Simulation summary

Q: What does SevenNet-l3i5 (machine-learned potential) give for ordered HfZr0.5Ti0.5N (space group P2/m) (2 + 2 superlattice)?
A: The K_0 is 186 GPa.

Task: estimate the rVV10 result for PdTeSe (space group P-3m1) (4 + 4 superlattice).
Answer: K_0 59 GPa

Task: estimate the PET-OMat-S (machine-learned potential) result for Hf2CoSb (space group P21/m).
Answer: K_0 117 GPa

Q: What does MACE-MPA-0 (machine-learned potential) give for Ta4FeCo (space group I422)?
A: The K_0 is 241 GPa.

Q: What does PET-OMAD-S (machine-learned potential) give for HfScRu (space group Pmmm) (1 + 1 superlattice)?
A: The K_0 is 110 GPa.

Q: What does PET-MAD-S 1.6 (machine-learned potential) give for Hf2Zr4Pt3Rh3 (space group Pmmm) (1 + 1 superlattice)?
A: The K_0 is 166 GPa.

Q: What does SevenNet-l3i5 (machine-learned potential) give for MnCuCo4Sn2 (space group P4/mmm) (1 + 1 superlattice)?
A: The K_0 is 136 GPa.

Q: What does MACE-MPA-0 (machine-learned potential) give for AlSe (space group Fm-3m)?
A: The K_0 is 54 GPa.